Crystal  Case  Theory  Remark  Result
gas-phase dissociation InMe2(NEtMe)⁺ → InMe(NEtMe)⁺ + CH3  -  ωB97M-V//ωB97X-D3(BJ)  not checked against measurements  dissociation energy at 0 K 1.77 eV
one N atom replacing one O atom in amorphous In-Ga-Zn oxide (In:Ga:Zn atomic ratio 3:1:1)  at an O site originally bonded to Ga at 1.87 Å, In at 2.18 Å, In at 2.25 Å, In at 2.30 Å  HISS  a learned potential made the glass; not checked against measurements, and a related check on crystals missed; a single hole may be bound too weakly; one site in one model  transition level below conduction band (+1/0) 1.43 eV; transition level below conduction band (0/-1) 1.36 eV; transition level above valence band (+1/0) 1.69 eV; transition level above valence band (0/-1) 1.76 eV